{"formula": "amorphous SiO2 with a surface F coverage of 4.1 nm⁻²", "case": "etch step (*O)3SiF + CF2(g) → (*O)2SiF-CF2-*O (CF2 inserting into the Si-O back bond), initial-state d(Si–F) = 1.56 Å, d(Si–O) = 1.61, 1.62, 1.64 Å, broken bond 1.62 Å, 1.45 nm² surface cell", "xc": "r2SCAN+rVV10", "remark": "one edge is a state of the slab's back; one patch of a glass that a learned potential made; one site of one small amorphous model; the surface is metastable, as it has a lower form", "pre-reaction highest occupied energy level of the slab with respect to vacuum [eV]": -8.84, "LUMO level of the slab before the etch step (E_vac = 0) [eV]": -2.35}
{"formula": "otherwise H-covered Si(001)-2×1", "case": "reaction GeCl3* + H* → GeCl2* + HCl(g) (elimination from an adsorbed fragment; the group's Cl leaves with the other site's H) at neighbouring atoms of two dimers in one row (Ge-GeCl3 and Ge-H), 2.36 nm² cell", "xc": "r2SCAN+rVV10", "remark": "its k-points omit Γ, so the gap may be too wide; the path's product lies well above the lowest", "ε_HOMO of the product slab relative to the vacuum level after removal of any volatile product [eV]": -5.43, "vacuum-aligned lowest empty level of the slab after reaction and purge of any gaseous product [eV]": -4.81}
{"formula": "monoclinic HfO2(-111) hydroxylated to 2.3 terminal OH/nm² and 2.3 bridging OH/nm²", "case": "reaction O-H* + GeCl4 → O-GeCl3* + HCl (first ligand exchange), 1.31 nm² supercell", "xc": "r2SCAN+rVV10", "vacuum-aligned highest occupied eigenvalue of the initial slab [eV]": -7.02, "vacuum-aligned lowest empty level of the slab before the surface reaction [eV]": -2.18}
{"formula": "dimerized silicon (100)-(2×1) with one Si–H bond per dimer atom", "case": "reaction Si-H* + Al(OMe)3 → Si-Al(OMe)2* + MeOH (ligand exchange on a hydrogen-ended surface), 1.18 nm² supercell", "xc": "r2SCAN+rVV10", "remark": "its k-points omit Γ, so the gap may be too wide", "vacuum-aligned highest occupied eigenvalue of the initial slab [eV]": -5.25, "vacuum-aligned lowest empty level of the slab before the surface reaction [eV]": -3.56, "ε_HOMO of the product slab relative to the vacuum level after removal of any volatile product [eV]": -5.12}
{"formula": "β-Si3N4(0001) with 6.0 NH2 and 6.0 NH per nm²", "case": "etch step (*N)TiF3 + HCl(g) → *NH + TiClF3(g) (HCl breaking the last Ti-N back bond; once the site has reacted with 2 HF; Ti in place of the reacting Si atom; the site also has a dative bond to *NH; the site also has a dative bond to *NH2), 1.50 nm² cell", "xc": "r2SCAN+rVV10", "remark": "the reference surface relaxed to a lower form", "pre-reaction highest occupied energy level of the slab with respect to vacuum [eV]": -4.82, "LUMO level of the slab before the etch step (E_vac = 0) [eV]": -2.28, "change in outward dipole moment per cell from the initial surface to the transition state [e Å]": 0.12}